DFT results

r2SCAN+rVV10 gives Al2GaP3 (Cc) a bulk modulus B of 91 GPa. DFT (r2SCAN) gives Eu2AuPb (P4/mmm) a volume per atom of 28.6 Å^3/atom. r2SCANh gives In2SnTe (I-42d) a volume per atom of 36.2 Å^3/atom. HSE06+D3 gives GaHgSbTe (R3m) a computed min. direct gap of 0.43 eV, a computed band gap including spin-orbit coupling of 0.15 eV, a density of 7.12 g/cm3 and an E_compound − E_competing phases of 20 meV/atom. DFT (r2SCAN) predicts that half-Heusler MgNiBi (F-43m) has a G of 41 GPa and a Young's modulus (Y) of 104 GPa. DFT (r2SCAN) predicts that the (001) surface of Li2Ca3Zn2P4 (C2/m) has a r2SCAN molecular adsorption energy of H2 of -0.08 eV. the study of adsorption in HSE06 (starting from r2SCAN's structures) predicts that the (0001) surface of Ge3Hf3Ti2 (P6_3/mcm) has a hydrogen adsorption energy calculated with the HSE06 hybrid functional of -1.66 eV, a nitrogen adsorption energy calculated with the HSE06 hybrid functional of -2.93 eV and a ΔΔE_ads(H − N) from HSE06 hybrid DFT of 1.27 eV. r2SCAN+rVV10 predicts that CdGe2I6 (P-31m) has a G of 10 GPa and a Young's modulus (Y) of 24 GPa.